HSE06 run on orthorhombic Ta2NbAsP2 (Amm2, #38), (010) surface, d_slab = 19.9 Å finished: density of states within about 0.2 eV of the Fermi level = 0.181 states/eV per atom
r²SCAN+rVV10 run on monoclinic TaAu5 (C2/m, #12) finished: density of states within about 0.2 eV of the Fermi level = 0.425 states/eV per atom